DFT results

- W2MoS5Se, sheet, -1% uniaxial strain along a shortest lattice vector: HSE06@PBE (remark: doubtful) ionization potential 5.9 eV
- Ga2SeS, sheet: AM05 (remark: doubtful) ionization potential 5.8 eV
- hafnium nitride bromide, two-dimensional structure, +1% biaxial strain in its plane: DFT (PBE) ionization potential 6.1 eV
- Bi3SbSe6, two-dimensional structure: PBE0@PBE ionization potential 6.4 eV
- Bi2Te2Se, two-dimensional structure: DFT-LDA ionization potential 5.5 eV
- tungsten disulfide, two-dimensional structure: HSE06 hybrid DFT ionization potential 6.1 eV
- ordered W0.5Mo0.5S1.75Se0.25, two-dimensional structure, +2% biaxial strain in its plane: DFT (PBEsol) (remark: doubtful) ionization potential 5.6 eV
- HfPtS4, two-dimensional structure: HSE03 ionization potential 6.4 eV
- ordered ZrS0.5Se1.5, two-dimensional structure: r²SCAN+rVV10 ionization potential 6.2 eV
- manganese iodide, two-dimensional structure, +2% uniaxial strain along a shortest lattice vector: MS2 ionization potential 5.7 eV
- InS, sheet, +1.5% uniaxial strain in its plane, at right angles to a shortest lattice vector: DFT (PBEsol) ionization potential 6.3 eV
- TiSn3S8, sheet: rSCAN ionization potential 6.9 eV
- Pb2Sn2I7Br, sheet: DFT (PBE) (remark: doubtful) ionization potential 6.2 eV
- BiCl3, sheet: PBEsol+D3(BJ) ionization potential 7.6 eV
- YSbTe2Se, two-dimensional structure: DFT (PBEsol) (remark: doubtful) ionization potential 6.0 eV
- lead(II) iodide, two-dimensional structure: DFT (PBEsol) ionization potential 6.3 eV
- arsenic(III) sulfide, two-dimensional structure, +2% uniaxial strain in its plane, at right angles to a shortest lattice vector, other dimensions held: PBEsol+D3 ionization potential 5.6 eV
- lead(II) oxide, two-dimensional structure, +2% uniaxial strain along a shortest lattice vector: rev-vdW-DF2 ionization potential 4.8 eV
- PtSSe, two-dimensional structure, +1.5% biaxial strain in its plane: DFT-LDA ionization potential 6.1 eV
- BiSbSeTe2, two-dimensional structure: r2SCAN meta-GGA (remark: doubtful) ionization potential 5.3 eV
- ordered In0.5Ga0.5Se, two-dimensional structure: HSE06 hybrid DFT (remark: doubtful) ionization potential 6.6 eV
- ScTeCl, two-dimensional structure, +3.6% uniaxial strain in its plane, at right angles to a shortest lattice vector, other dimensions held: DFT-LDA ionization potential 7.1 eV
- GeSe, sheet: PW91 ionization potential 4.7 eV
- TiSeTe, two-dimensional structure: r2SCAN meta-GGA ionization potential 5.8 eV